DFT results

Crystal  Space group  Method  Remark  Magnetic moment per atom [μB per atom]
ordered Na₀.₅Li₀.₅BO₂  R3, #146  r²SCAN  -  0.0
CCoRe  P6₃mc, #186  r²SCAN  -  0.6
Mg₄Sb₂SrTe₂  P3̄m1, #164  optB86b-vdW  -  0.0
OS₂Sn₃  Cmcm, #63  r²SCAN+rVV10  -  0.0
MgSiZn  P4/nmm, #129  r²SCAN  -  0.0
Hg2ZrCl5  I4/m  r²SCAN+D4  -  0.0
CoFeH₆Rb  P3m1, #156  r²SCAN  the magnetic order is undecided  0.0
CrCsO₆Sb  Pmma, #51  r²SCAN  -  0.0
YCuSi  P63/mmc  GGA-PBEsol  -  0.0
S₄SnSrZn  Ama2, #40  r²SCAN+rVV10  -  0.0
AgBi₃K  I4mm, #107  r²SCAN  -  0.0
As₂KLiPd  Cmcm, #63  r²SCAN+rVV10  -  0.0
Al₂Os₃Th  P6/mmm, #191  r²SCAN  the magnetic order is undecided  0.0
CsLiHgS2  I-4m2  r²SCAN+rVV10  -  0.0
TlBiTe2  R-3m  r²SCAN  -  0.0
LiRaF3  P63/mmc  r²SCAN  -  0.0
BNH2  Cmc21  r²SCAN+D4  -  0.0
Sc₆Sn₅  Ibam, #72  r²SCAN  -  0.0
Cs₂F₆KSc  Fm3̄m, #225  r²SCAN  -  0.0
Cs₂GeMgSe₄  I4̄2m, #121  r²SCAN+rVV10  -  0.0
Sr2Hg2PbBi  P3m1  HSE06  -  0.0
Br₂ClCuLi₂  P3m1, #156  r²SCAN+rVV10  -  0.0
Cs2NiBr6  Fm-3m  r²SCAN+rVV10  -  0.0
PdSr  Cmcm, #63  r²SCAN  -  0.0